Simulation summary

## strontium calcium niobium oxide (SrCaNb2O7) in Cmcm, No. 63
r²SCAN results
net magnetic moment μ: 0.0 μ_B/atom

## yttrium nickel germanide (Y4NiGe8) in Pmm2, No. 25
r²SCAN results
net magnetic moment μ: 0.0 μ_B/atom